Calculated properties

## PtNi8CuSn2 (P3m1)
DFT-HSE06 results
mean density of states in a window of roughly ±0.4 eV centred on EF: 0.609 states/eV per atom

## Ba₂AlSnAs (No. 11)
GAM results
formation enthalpy: -0.25 eV atom⁻¹

## Ba2Sc2O5 (Pbam), at 6 GPa
ωB97X results
calculated Eg: 9.16 eV

## KSrAs (No. 129), constrained to the KSrSb lattice
TASK results
average electron effective mass: 0.33 m_e